Simulation summary

Li3SnP2 in P-3m1 | r2SCAN | mean atomic volume 16 Å³ per atom
K1 O8 S2 Y1 in C2, monoclinic | r2SCAN | mean atomic volume 14 Å³ per atom
Ni3 Si1 U2 in P6_3/mmc, hexagonal | PBEsol | mean atomic volume 14 Å³ per atom
Au1 Cu1 Mn4 in P4/mmm, tetragonal | r2SCAN | mean atomic volume 15 Å³ per atom